According to r²SCAN, CrNbWN3 [P3m1] (remark: not the ground state; doubtful) has a density of states within about 0.2 eV of the Fermi level of 0.618 states/eV per atom.
According to LDA (VWN), ThCr2Si2-type BaRh2As2 [I4/mmm] has a density of states within about 0.2 eV of the Fermi level of 0.696 states/eV per atom.